Computed values

formula	symmetry	case	method	remark	result
N/Ti-terminated TiN(100) with adsorbed CH3C(CH2)O	-	-	rev-vdW-DF2	-	shortest C–Ti bond length between adsorbate and surface 2.55 Å; shortest O–Ti bond length between adsorbate and surface 2.01 Å; longest C–H bond in the adsorbed species 1.10 Å; r_max(C–C), adsorbate-internal bonds 1.51 Å; C–O bond distance in the adsorbate 1.31 Å
hydroxylated β-Ga2O3(010) with 5.8 terminal and 5.8 bridging OH/nm²	-	reaction O-GaMe2* + N2O → O-GaMe(OMe)* + N2 (oxidant's insertion; following O-H* + GaMe3 → O-GaMe2* + CH4; the grafted Ga is bonded to one O and one OH of the surface), surface supercell of 1.37 nm²	transition-state theory on ωB97M-V//r2SCAN+rVV10	not checked against measurements	lg(k/s⁻¹), adsorbed state → TS, at 300 °C -7.5; lg(k/s⁻¹), adsorbed state → TS, at 400 °C -4.4
defective TiO2 (structure type α-PbO2) with 1 O missing and 2 Ti substituted by Ga in 8 f.u.	-	relaxed to zero stress, lowest-energy configuration sampled	HSE06 on r2SCAN+rVV10 geometries	the same calculation in r2SCAN+rVV10 missed its lab check; these methods wrongly put other TiO2 phases below rutile; the α-PbO2-type cell's phonons weren't tested	total energy referenced to the rutile polymorph 32.4 meV per formula unit
non-crystalline In-Zn oxide of metal composition In:Zn = 1:5	-	In atom (with a share of the trapped electrons; neighbours O at 2.13, 2.14, 2.17 and 2.20 Å; nearest metal Zn at 2.68 Å; 2.29 Å from the defect) at an O vacancy (charge 0; the missing O was bonded to 1 In and 4 Zn; nearest metals Zn at 1.7 Å, Zn at 1.7 Å, In at 2.3 Å, Zn at 2.3 Å and Zn at 2.4 Å)	HSE06 ΔSCF on r2SCAN geometries	not checked against measurements; a learned potential made the glass; it may ionize in a larger cell	ΔBE(In 3d) relative to the In mean in the defect-free film -0.40 eV
β-Si3N4	P63/m	Mg on Si's site, in its lowest form at each charge	DD-r2SCAN	the supercell may bias an open shell's anisotropy; not checked against measurements	strain derivative of the formation energy in charge state 0 under tensile biaxial strain in the (001) plane -278 meV/%; minimum ∂E_form/∂ε over orientations, uniaxial tension along [100] with lateral relaxation, charge state 0 -169 meV/%; dE_f/dε for uniaxial stress ∥ [100] (ε > 0 in tension, q = 0, max. over orientations) -7 meV/%
hcp Ru	P63/mmc	r2SCAN structure	r2SCAN + Boltzmann transport with a constant mean free path	this method missed its lab check	weak-field ordinary Hall coefficient at 295 K with the magnetic field along the a axis 0.357 ×10⁻¹⁰ m³/C; initial slope dρ_H/dB of the ordinary Hall resistivity at 295 K for B ∥ c (negative if electron-like) 0.053 ×10⁻¹⁰ m³/C; low-field ordinary Hall constant at 295 K, averaged over field directions (positive if hole-like) 0.255 ×10⁻¹⁰ m³/C
C_ad on the Si-terminated surface of (210)-oriented HfSi (cell edges b < c < a)	-	-	rev-vdW-DF2	this method missed its lab check; the surface itself rearranges	formation energy ΔEf with respect to gaseous CH4 and H2 2.28 eV
OH/H-terminated Si(100)-(2×1) (one of each per dimer, all OH on the same side of the dimer row)	-	band of the antisymmetric Mo-O stretch of O bonded to Mo (one mode per cell) at the reacting site after the step O-H* + MoO2Cl2 → O-MoO2Cl* + HCl, simulation cell of 1.2 nm²	rev-vdW-DF2	the product may have lower forms	average length of the bonds undergoing the stretching vibration 1.701 Å
scission of surface-bound SiF(CH3)2 into surface-bound SiFCH3 and CH3 on Ir(111)	-	-	RPBE//rev-vdW-DF2	-	ETS − EIS, with the adsorbed reactant as initial state 0.46 eV
amorphous oxide with a metal composition of In:Ga:Zn = 2:1:2	-	In atom (neighbours O at 2.07, 2.07, 2.09, 2.21 and 2.41 Å; nearest metal Zn at 2.89 Å; 4.46 Å from the defect) at an O vacancy (charge +1; the missing O was bonded to 1 In and 3 Zn; nearest metals Zn at 1.6 Å, Zn at 1.9 Å, In at 2.5 Å, Zn at 3.2 Å and Zn at 3.5 Å)	r2SCAN	not checked against measurements; a learned potential made the glass; this method's Ga and In couplings were 30 to 70% too small in two measured radicals; the isotropic part lacks core polarization; this form is never the stable one in HSE06	A_iso(¹¹⁵In) 80.5 MHz; ¹¹⁵In HFCC (smallest-magnitude principal component) 79.3 MHz; middle eigenvalue of the In-115 hyperfine matrix (ordered by magnitude) 79.4 MHz; largest-magnitude principal value of the ¹¹⁵In hyperfine tensor 82.6 MHz
elementary reaction Ta(CH3C(CH2)CH3)I4* → TaI4* + CH3C(CH2)CH3* on the Al termination of Al3Ta(110)	-	-	rev-vdW-DF2	this method missed its lab check; close to its periodic image, so may depend on the cell's size	ETS − EIS, with the adsorbed reactant as initial state 0.20 eV
OH-terminated amorphous Al2O3 (7.2 OH nm⁻²)	-	surface Al atom (bonded to 4 O, and to O of the adsorbate; 1.7 Å below the adsorbate-free surface's top heavy atom) beside intact adsorbed AlMe2(OiPr), adsorbed at a surface density of 0.90 × 10¹⁴ per cm²	r2SCAN on r2SCAN+rVV10 geometries	one small patch, and a learned potential made the glass; the surface is metastable, as it has a lower form; a bond of the surface opens	net Bader charge of the aluminum atom in the ground state 2.52 e; Bader charge on Al in the core-hole state, including the charge of the hole 2.96 e
baddeleyite (ZrO2)	-	native Zr interstitial, charge -1, spin 1/2, about C1 symmetry, nucleus: Zr with 7 O at 2.04 to 2.29 Å, 3.37 Å from the atom with the most spin	PBEsol on HSE06 geometries	hardly checked against measurements for such a metal; the orbital term is left out, and may be large; the isotropic part lacks core polarization	anisotropic component (A∥ − A_iso)/2 of the ⁹¹Zr hyperfine tensor -0.43 MHz
amorphous InGaZnO4 quenched at 3 K/ps	-	Zn atom (bonded to 5 O at 1.93 to 2.25 Å), defect-free quenched configuration #5	r2SCAN with semicore states	such values missed their lab check; a learned potential made the glass	⁶⁷Zn NMR quadrupolar coupling parameter C_Q -5.9 MHz
Si(OH)-NH + H3PO4 reaction (aq, Si–N cleavage, corner site of the Si4(NH)6 cage model of silicon nitride, other corners bearing H)	-	3 extra explicit H2O, [etchant] = 1 M, associative pathway	ωB97M-V/C-PCM//B3LYP-D4	this method missed its lab check	Gibbs free energy of the reactant complex relative to the separated reactants at 25 °C -13.5 kJ/mol; Gibbs energy of activation Δ‡G for TS1 measured from the isolated reactants (formation of the Si-O bond, 25 °C) -0.3 kJ/mol; relative Gibbs energy of the intermediate adduct (25 °C, separated reactants taken as zero) -22.2 kJ/mol; ΔG(isolated reactants → transition state 2) for cleavage of the Si–N bond at 25 °C -16.5 kJ/mol; G_rel of the product complex (25 °C, reference: infinitely separated reactants) -119.5 kJ/mol
hydrogen interstitial defect in a-In-Zn-O, In/Zn = 1/3	-	EF at the CBM, referenced to ½H2	HSE06 (relaxed in HSE06)	a learned potential made the glass; the activation energy is too high, to judge by measurements	standard deviation among samples of the sum E_f(most stable site) + long-range Em, charge +1 0.11 eV
fluorinated m-HfO2(-111) slab with F coverage of 18.3 nm⁻²	-	one impact of a neutral 25 eV Ar atom, perpendicular impact on a slab at 0 K, lateral offsets of 1.14 Å from F lying 1.0 Å above the uppermost host atom and 1.30 Å from Hf lying 0.5 Å below it, depth positive below that atom	r2SCAN molecular dynamics	one trajectory, not a mean	E_kin of the projectile at 37.3 fs 5.71 eV; E_kin of the projectile at 56.1 fs 1.74 eV; E_kin of the projectile at 98.1 fs 2.91 eV; E_kin of the projectile at 116.1 fs 3.09 eV; E_kin of the projectile at 134.1 fs 3.11 eV; E_kin of the projectile at 170.1 fs 3.10 eV
MgO:Be (rock salt, 3 Be_Mg in 16 f.u.)	-	single SQS, zero stress, space group P1, pseudocubic axes with a ≤ b ≤ c	PBEsol on r2SCAN+rVV10 geometries	this method missed its lab check	ε∞,aa 3.19; b-axis optical permittivity 3.21; high-frequency dielectric constant along c 3.16
ScAl7N8	Cm	As on N's site, an ordered alloy, on the 2a site with 4 Al neighbours at a mean 1.94 Å, with the pure elements as reservoirs	HSE06	not checked against measurements	formation energy (EF = Eg/2) 3.78 eV; energetically most favorable charge state, Fermi level halfway between VBM and CBM 0.00 e; ΔEf(q = +2) with the Fermi energy at the VBM 1.81 eV; ΔEf(q = +1) with the Fermi energy at the VBM 2.43 eV; ΔEf(q = 0) with the Fermi energy at the VBM 3.78 eV
the aqueous reaction H2O + GeF(SiH3)3 → GeF(OH)(SiH3)2 + SiH4	-	undissociated molecules at 1 mol/L in pure water, no explicit solvent	ωB97M-V/C-PCM//B3LYP-D4	checked against only a few measurements	ΔG_rxn at 25 °C -26.7 kJ/mol
tBuCOOH adsorbed on bare Cu2O(111)	-	coverage 0.81 per nm², intact	ωB97M-V//r2SCAN+rVV10	-	adsorption energy (negative if bound) -1.88 eV
the aqueous cleavage of the Si-N bond of Si(NHSiH3)2F-NHSiH3 (a cluster model of silicon nitride) by F⁻	-	3 further explicit waters, etchant at 1 mol/L, associative path	PBE0-D3(BJ)/SMD//B3LYP-D4	this method missed its lab check	Gibbs energy ΔG at 25 °C of the third intermediate (an adduct) referenced to infinitely separated reactants 56.9 kJ/mol; ΔG_IM4 relative to the sum of the isolated reactants (adduct, T = 25 °C) 57.7 kJ/mol; G(TS4) − G(separated reactants) for Si-N cleavage at 25 °C 59.7 kJ/mol; G_rel of the product complex (25 °C, reference: infinitely separated reactants) -13.0 kJ/mol
dissociative attachment process e + SiHBrI2 → Br + SiHI2⁻ in the gas phase	-	-	PBE0-D3(BJ)//ωB97X-D3(BJ)	not checked against measurements	thermodynamic threshold (T = 0 K) 1.01 eV
isolated Cr⁰–Tl⁰ atom pair	-	lowest potential curve found, separated-atom asymptote set to zero	scalar-relativistic CCSD(T)	not checked against measurements; lacks spin-orbit coupling, which matters here; less sure, as one determinant describes the pair poorly	energy relative to the separated atoms at R = 1.5 Å 25.20 eV
Li7Ge2	Cmmm, orthorhombic	r2SCAN-relaxed structure, c < a < b	LAK	-	ballistic conductance per unit area across the (111) plane 0.203 ×10¹⁵ S/m²
reaction CHC* + O* → C2* + OH* on the Mo(321) surface	-	-	r2SCAN+rVV10//rev-vdW-DF2	the same calculation in rev-vdW-DF2 missed its lab check	ΔE‡ from the separately adsorbed reactants 1.61 eV
polar o-Hf0.5Zr0.5O2 with 6.25% of the cations replaced by Ce	-	(001) layer, +1% biaxial strain, one quasi-random Hf15Zr15Ce2O64 structure, lowest polarization-inversion path found with no constraint on the path, 32 formula units	PBEsol	not checked against measurements	barrier height for polarization switching 31.9 meV per formula unit
BN	F-43m	interstitial C	r2SCAN	-	C–N nearest-neighbour bond length for charge +2 1.35 Å; C–N nearest-neighbour bond length for charge +1 1.23 Å; C–N nearest-neighbour bond length for charge 0 1.26 Å; C–N nearest-neighbour bond length for charge -1 1.31 Å; C–N nearest-neighbour bond length for charge -2 1.33 Å
bare Si0.5Ge0.5(100), with buckled dimers (p(2×2))	-	reaction GeH4 → GeH3* + H*, 1.22 nm² cell	r2SCAN+rVV10	one random arrangement of the alloy	length of the new Ge-Ge bond in the product 2.42 Å; interatomic distance across the newly formed H–Si bond in the relaxed product 1.50 Å
an isolated pair of neutral In and Tl atoms	-	lowest electronic state found, classical scattering by the repulsive part of the potential, by centre-of-mass energy	scalar-relativistic CCSD(T)	not checked against measurements	transport cross section at 100 eV 5.88 Å²; transport cross section at 300 eV 3.90 Å²
interstitial H in amorphous In-Zn oxide (In:Zn = 1:1)	-	charge -1, as a hydroxyl whose O is bonded to In at 2.19 Å, In at 2.22 Å, with the next O 1.99 Å from H	r2SCAN	a learned potential made the glass; this method's wavenumbers just missed their lab check	O-H stretching vibration wavenumber without anharmonic correction 3553 cm^-1; d(O–H) 0.974 Å; H Bader charge 0.58 e
wurtzite GaN	P63mc	Sc on Ga's site next to a vacancy of Ga, in the lowest form on its migration path	r2SCAN	a rival form or path lies close; not checked against measurements	V_rel (q = -3, EF = VBM) 9.0 Å^3; relaxation volume in charge state -3 with the Fermi level at the conduction band minimum -8.1 Å^3